{"compound": "Rh at a Σ = 13 (431)[-111] symmetric tilt GB in body-centred cubic Mo", "system": "substituting for Mo 2.3 Å from the boundary plane, one solute atom per 1.01 nm²", "method": "DFT (r2SCAN)", "remark": "this method missed its lab check", "dopant or impurity segregation energy, bulk Mo substitutional site as zero (negative if trapped) [eV]": -0.58}